First-principles data

According to r2SCAN+rVV10 with independent particles and HSE06's gap, at 589 nm, tetragonal Mg2TeSe (P-4m2) has a Δn at 589 nm (for hν < direct E_g) of 0.023 and a refractive index at 589 nm (for photon energies below the direct gap) of 2.30.

At the Boltzmann equation in r2SCAN level, monoclinic Al5Sb3Te3 (Cm) (temperature: 300) shows a κ_l,avg (300 K, phonon BTE, r2SCAN) of 7.72 W m⁻¹ K⁻¹, a r2SCAN phonon thermal conductivity κ_ph in the direction of poorest heat conduction at 300 K of 4.39 W m⁻¹ K⁻¹, a κ_ph anisotropy ratio (max/min, 300 K, r2SCAN-BTE) of 2.73, a mean relative phonon linewidth at 300 K (BTE, r2SCAN) of 0.50 % and a relative coherence contribution to the lattice thermal conductivity at 300 K (BTE, r2SCAN) of 0.65 %.

At the Boltzmann equation in r2SCAN, with Ca's mass set to 87.6 level, trigonal CaBe2As2 (P-3m1) (temperature: 300, mass of: Ca, mass: 87.6) shows a wave-like tunneling fraction of the lattice thermal conductivity at 300 K from the Boltzmann transport equation in r2SCAN with the mass of one element altered of 0.44 %, a Γ_4ph/Γ_total of heat-carrying phonons at 300 K (r2SCAN, BTE, mass of one element changed) of 18.5 %, a phonon MFP at 50% κ_L accumulation at 300 K from the r2SCAN BTE with the atomic mass of one element modified of 42.9 nm, an a-axis lattice thermal conductivity κ_lat at 300 K with mass substitution on one element (r2SCAN, phonon BTE) of 21.64 W m⁻¹ K⁻¹, a r2SCAN lattice thermal conductivity κ_lat in the b direction at 300 K from the Boltzmann transport equation with one element's mass altered of 21.64 W m⁻¹ K⁻¹ and a lattice thermal conductivity along the c axis at 300 K (BTE, r2SCAN, one element's mass modified) of 13.69 W m⁻¹ K⁻¹.

According to phonons alone in r2SCAN, at 300 K, SrMg5Si2 (Immm) has a r2SCAN electron mean free path at 300 K, including any spin-orbit correction of 8.9 nm and a ρ_ph(300 K) from r2SCAN with any SOC correction of 47.46 micro-ohm cm.

According to TASK, hexagonal gallium monophosphide has a calculated TASK lowest direct band gap minus fundamental band gap of 0.00 eV.

At the r2SCAN+U level, clinopyroxene CaFeGe2O6 shows an elastic shear modulus of 42 GPa and an E of 111 GPa.

At the phonons at Γ and the response to a field (r2SCAN+rVV10) level, Cu2BeSnTe4 (I-4) shows a static dielectric constant used in AMSET of 14.7 and an effective energy of the polar optical phonons of 23 meV.

According to r2SCAN meta-GGA, BaSiP2 (I-42d) has a B_0 of 58 GPa.